| Crystal | Space group | System | Functional | Remark | Relaxed ΔW_sep per Zr atom (bulk-to-surface E_seg, negative if embrittling) [eV] | Relative change in relaxed W_sep vs. the pure crystal [%] | Relaxed cleavage energy (sum over both faces) [J m⁻²] |
|---|---|---|---|---|---|---|---|
| TiN | Fm-3m | cleavage through a sheet of Zr on Ti sites in the (100) plane, 2.79 Zr per nm² or 1 per 4 primitive cells of the plane, neutral cell, cut between atomic planes 2.12 Å apart, with Ti and N outermost on both sides | RPBE on rescaled r2SCAN geometries | not checked against measurements | -0.44 | -9.5 | 1.849 |